Relaxed structures from a DFT study of the aqueous equilibrium [Ge(OH)6]²⁻ + C2H4O3 ⇌ [Ge(C2H2O3)(OH)4]²⁻ + 2 H2O; ligand, in any protonation state: glycolate

They can include metastable forms and fragments. Learned potentials proposed many of the starting structures.

A dissolved species (2 C, 1 Ge, 6 H and 7 O atoms, charge -2, singlet), relaxed in B3LYP-D4 in a continuum of water:
16
pbc="F F F"
Ge -0.176 0.072 1.2
O -0.734 -0.542 -0.519
C 0.115 -0.65 -1.629
C 0.204 0.598 -2.529
O -0.212 1.707 -2.079
O 0.718 0.432 -3.668
H -0.222 -1.484 -2.271
H 1.157 -0.888 -1.338
O 1.159 -1.184 1.209
O 0.188 1.744 0.607
O -1.843 -0.402 1.79
O 0.265 0.671 2.94
H 1.689 -1.061 2.011
H -0.001 1.783 -0.365
H -2.322 -0.799 1.046
H 0.016 0.003 3.594

A dissolved species (2 C, 1 Ge, 4 H and 6 O atoms, charge -2, singlet), relaxed in B3LYP-D4 in a continuum of water:
13
pbc="F F F"
Ge -0.395 -1.289 0.691
O 0.457 -0.48 -0.701
C -0.01 0.738 -1.25
C 0.37 2.011 -0.468
O 0.857 1.904 0.695
O 0.147 3.099 -1.06
H 0.406 0.839 -2.265
H -1.112 0.745 -1.354
O -2.057 -1.588 0.453
O 0.052 -0.266 2.104
O 0.635 -2.755 0.936
H 0.408 0.575 1.712
H 0.243 -3.532 0.507

A dissolved species (2 C, 1 Ge, 6 H and 7 O atoms, charge -2, singlet), relaxed in B3LYP-D4 in a continuum of water:
16
pbc="F F F"
Ge -0.984 -0.539 0.141
O 0.178 0.256 -1.126
C 1.565 0.347 -0.949
C 2.069 1.641 -0.28
O 1.244 2.361 0.357
O 3.301 1.887 -0.391
H 2.067 0.279 -1.931
H 1.97 -0.486 -0.34
O -2.19 -1.429 1.319
O -0.038 -2.101 0.028
O -2.313 -0.205 -1.071
O -0.627 0.701 1.419
H -2.688 -0.781 1.837
H -0.419 -2.735 0.655
H -3.138 -0.567 -0.713
H 0.002 1.37 1.045

A dissolved species (2 C, 1 Ge, 6 H and 7 O atoms, charge -2, singlet), relaxed in B3LYP-D4 in a continuum of water:
16
pbc="F F F"
Ge 0.4 -0.359 0.558
O -0.534 1.288 0.305
C -1.119 1.476 -0.947
C -0.766 0.359 -1.928
O -1.161 0.399 -3.106
O -0.054 -0.59 -1.437
H -2.227 1.509 -0.89
H -0.799 2.429 -1.412
O 0.584 -0.052 2.403
O 2.006 0.546 0.101
O -1.212 -1.326 0.869
O 1.377 -1.973 0.446
H 1.423 0.407 2.552
H 2.714 -0.11 0.037
H -1.39 -1.307 1.821
H 0.76 -2.696 0.63

A dissolved species with 12 outer waters (2 C, 1 Ge, 30 H and 19 O atoms, charge -2, singlet), relaxed in B3LYP-D4 in a continuum of water:
52
pbc="F F F"
Ge 0.037 -0.253 -0.038
O -0.943 1.405 -0.106
C -1.551 1.714 -1.333
C -1.405 0.573 -2.328
O -1.907 0.663 -3.469
O -0.754 -0.445 -1.92
H -2.632 1.906 -1.206
H -1.108 2.615 -1.792
O 0.653 0.108 1.703
O 1.524 0.63 -0.826
O -1.442 -1.188 0.65
O 0.915 -1.887 -0.33
H 1.488 0.603 1.672
H 2.063 0.005 -1.343
H -2.033 -0.592 1.141
H 0.327 -2.646 -0.164
O 2.714 2.278 0.998
H 1.903 2.809 1.16
H 2.43 1.681 0.264
O -3.34 2.902 -4.191
H -2.825 2.1 -3.936
H -3.636 2.726 -5.097
O 0.934 -4.043 2.824
H 0.909 -4.714 3.522
H 0.748 -3.175 3.273
O 0.436 -1.578 3.79
H 0.548 -0.976 3.005
H 1.105 -1.283 4.427
O 2.667 -1.704 -2.345
H 2.016 -1.932 -1.631
H 3.524 -1.999 -2.003
O 2.971 -2.779 1.264
H 2.439 -3.332 1.869
H 2.283 -2.377 0.68
O 1.538 2.901 -2.314
H 1.488 2.072 -1.771
H 2.226 3.427 -1.882
O -2.871 1.264 1.814
H -2.314 1.414 2.603
H -2.22 1.395 1.082
O 0.154 3.471 1.294
H -0.236 2.761 0.722
H -0.07 3.163 2.192
O -1.022 -3.849 0.794
H -1.301 -2.902 0.87
H -0.39 -3.986 1.533
O -1.394 -1.414 -5.208
H -1.59 -0.673 -4.585
H -1.885 -1.194 -6.013
O -0.634 1.74 3.465
H -0.364 1.491 4.361
H -0.174 1.101 2.86
